ordered W₀.₅Mo₀.₅O₃, 2D slab, +1.2% uniaxial strain along the shortest lattice vector by HSE06@PBE → calculated band gap 2.73 eV
Ca₂Cd₂SbAsI₂ in Fmm2, sheared by +3.6% between the [001] and [100] axes by GGA-PBE → calculated band gap 1.13 eV
CdHgSbCl in P3m1 by SCAN → calculated band gap 0.00 eV
zinc-blende Si₀.₅Ge₀.₅, under biaxial strain of +0.8% in the (110) plane by GW (G0W0 from PBE) → calculated band gap 0.95 eV [experiment: Si0.5Ge0.5 (alloy, amorphous): optical gap = 1.45 eV (film, hydrogenated a-Si,Ge:H, about 50 at.% Ge, glow discharge, Tauc plot)]
In₅GaAs₂P₄ in P1, -2% [010] uniaxial strain by GGA-PBEsol → calculated band gap 0.34 eV
AlB₃N₄ in Imm2 by PBE+D3(BJ) → calculated band gap 2.26 eV
Rb₃ZnCl₅ in I4/mcm by DFT-LDA → calculated band gap 4.14 eV
Li₂MnN₂ in P3̄m1, +1.5% [11̄00] uniaxial strain by LAK → calculated band gap 1.17 eV
ordered Sc₀.₅Ga₀.₂₅Al₀.₂₅N in P4/mmm by HSE → calculated band gap 1.51 eV
orthorhombic barium iodide in Pnma by PBE+D3(BJ) → calculated band gap 3.29 eV
MgPtO2 in R-3m, +1% uniaxial strain along [11-20] by GGA-PBE → calculated band gap 0.00 eV
ScHf₂Nb in Pmm2, under biaxial strain of +1.5% in the (001) plane by optB88-vdW → calculated band gap 0.00 eV
Ba₃HfSn₂O₉ in P4/mmm, uniaxially strained by +1% along [110], zero transverse strain by HSE06@PBE → calculated band gap 3.15 eV
ordered AlAs₀.₅Sb₀.₅ in Pmm2 by WC → calculated band gap 0.00 eV
ordered Hf₀.₇₅Zr₀.₂₅O₂ in C2/m by DFT-LDA → calculated band gap 3.70 eV
Co3PtGeSi3 in Pm by GGA-PBE → calculated band gap 0.00 eV